Computed values

| Formula | Symmetry | Functional | Remark | Enthalpy of formation [eV atom⁻¹] |
|---|---|---|---|---|
| orthorhombic Y3TaSe7 | Cmcm | DFT (LDA) | doubtful: it includes the strain energy of another functional's geometry | -1.44 |
| grumiplucite (HgBi2S4) | C2/m | mBEEF | doubtful: it includes the strain energy of another functional's geometry | -0.30 |